| crystal | space group | case | method | remark | result |
|---|---|---|---|---|---|
| GdFeO3-type VYO3 | - | Ba at the Y position (Ba(Y)), dopant: Ba, 12.5% | r2SCAN | - | total spin moment per cell 15 Bohr magnetons; maximum atom-resolved spin moment 1.559 Bohr magnetons |
| MnBa2S3 | Pnma | Al at the Mn position (AlMn), dopant: Al, 25% | PBEsol+SOC | not the ground state; doubtful: the moment doesn't fit the electron count, so bands are partly filled on this k-mesh | total spin moment per cell 14.38 Bohr magnetons; maximum atom-resolved spin moment 4.089 Bohr magnetons; maximum magnitude of the site-projected orbital moment 0.016 Bohr magnetons |
| MgMoN2 | P63/mmc | Fe substituting for Mo, 1 in 8 | r2SCAN+SOC | doubtful: the moment doesn't fit the electron count, so bands are partly filled on this k-mesh | total spin moment per cell 2.119 Bohr magnetons; maximum atom-resolved spin moment 3.157 Bohr magnetons; maximum magnitude of the site-projected orbital moment 0.016 Bohr magnetons |
| NiCeAs | P-6m2 | Al at the As position (AlAs), on 1 of 8 sublattice sites | TM | - | total spin moment per cell 5.015 Bohr magnetons; maximum atom-resolved spin moment 0.594 Bohr magnetons |
| tetragonal WBaO4 | - | Ir at the W position (IrW), on 1 of 4 sublattice sites | LAK | - | total spin moment per cell 1 Bohr magnetons; maximum atom-resolved spin moment 0.489 Bohr magnetons |
| B-Ta2O5 | - | Ga at the Ta position (GaTa), dopant: Ga, 12.5% | TM | - | total spin moment per cell 2.001 Bohr magnetons; maximum atom-resolved spin moment 0.659 Bohr magnetons |
| hexagonal ZnTe | P63mc | Fe at the Zn position (FeZn), on 1 of 18 sublattice sites | PBEsol | - | total spin moment per cell 4 Bohr magnetons; maximum atom-resolved spin moment 3.139 Bohr magnetons |
| VNaCs2F6 | R-3m | Pb at the vanadium position (Pb(V)) (site 1 of 2), on 1 of 4 sublattice sites | r2SCAN | - | total spin moment per cell 5 Bohr magnetons; maximum atom-resolved spin moment 1.599 Bohr magnetons |
| Al3InPAs3 | P3m1 | neutral vacant As site (VAs) (site 2 of 3), cell size N_atoms = 32 | DD-RSH-CAM | doubtful | total spin moment per cell 0.500 Bohr magnetons; maximum atom-resolved spin moment 0.044 Bohr magnetons |
| Ga3Fe | P42/mnm | Hf at the Ga position (HfGa) (2-fold site), on 1 of 24 sublattice sites | PBEsol | doubtful: the moment doesn't fit the electron count, so bands are partly filled on this k-mesh | total spin moment per cell 0.770 Bohr magnetons; maximum atom-resolved spin moment 0.123 Bohr magnetons |
| Fr4AuCl3 | Cmmm | neutral Cl vacancy (site 2 of 2), 32-atom cell | r2SCAN+rVV10 | - | total spin moment per cell 1 Bohr magnetons; maximum atom-resolved spin moment 0.020 Bohr magnetons |
| SrGa4O7 | C2/c | Ti substituting for Ga (site 1 of 2), 1 in 8 | r2SCAN | - | total spin moment per cell 0.945 Bohr magnetons; maximum atom-resolved spin moment 0.645 Bohr magnetons |
| HfGeSi2O8 | Cmm2 | N at the O position (NO) (next to 1 Ge, 1 Hf and 1 Si), on 1 of 16 sublattice sites | r2SCAN+D3(BJ) | - | total spin moment per cell 1 Bohr magnetons; maximum atom-resolved spin moment 0.644 Bohr magnetons |
| Rb5NaO2Te | P4/mmm | As substituting for Te, 1 in 4 | PBEsol | - | total spin moment per cell 1 Bohr magnetons; maximum atom-resolved spin moment 0.633 Bohr magnetons |
| Sn3GeSi6 | Cm | P at the Si position (PSi) (site 3 of 6), on 1 of 18 sublattice sites | LDA | doubtful | total spin moment per cell 0.133 Bohr magnetons; maximum atom-resolved spin moment 0.030 Bohr magnetons |
| huntite-type Fe3LaB4O12 | - | neutral vacant O site (VO) (site 2 of 3), cell size N_atoms = 40 | r2SCAN | not the ground state | total spin moment per cell 28 Bohr magnetons; maximum atom-resolved spin moment 3.975 Bohr magnetons |
| InLiSi2O6 | C2/c | Al at the Si position (AlSi), on 1 of 8 sublattice sites | PBEsol | - | total spin moment per cell 1 Bohr magnetons; maximum atom-resolved spin moment 0.304 Bohr magnetons |
| wolframite-type MgWO4 | P2/c | Ir substituting for W, 1 in 8 | SOGGA11 | - | total spin moment per cell 3 Bohr magnetons |
| Ni5Mg3O8 | R-3m | Cu at the Ni position (CuNi) (site 1 of 3), on 1 of 10 sublattice sites | vdW-DF2 | not the ground state; doubtful: the moment doesn't fit the electron count, so bands are partly filled on this k-mesh | total spin moment per cell 16.76 Bohr magnetons; maximum atom-resolved spin moment 1.556 Bohr magnetons |
| RbInMo2O8 | P-3m1 | neutral Rb interstitial, 36-atom cell | PBEsol | - | total spin moment per cell 1 Bohr magnetons; maximum atom-resolved spin moment 0.075 Bohr magnetons |
| CoFe2Ge | F-43m | Cd at the Ge position (CdGe), on 1 of 8 sublattice sites | PBEsol | doubtful | total spin moment per cell 40.16 Bohr magnetons |
| beta-V2BaP4O14 | - | Cl at the O position (Cl(O)) (site 5 of 7), on 1 of 28 sublattice sites | r2SCAN | - | total spin moment per cell 9 Bohr magnetons; maximum atom-resolved spin moment 1.972 Bohr magnetons |
| PbO | P4/nmm | Re at the Pb position (RePb), on 1 of 16 sublattice sites | LDA | doubtful: the moment doesn't fit the electron count, so bands are partly filled on this k-mesh | total spin moment per cell 2.852 Bohr magnetons; maximum atom-resolved spin moment 1.564 Bohr magnetons |
| SrSeO3 | Pnma | Fe at the Se position (FeSe), on 1 of 8 sublattice sites | WC | - | total spin moment per cell 4 Bohr magnetons; maximum atom-resolved spin moment 3.002 Bohr magnetons |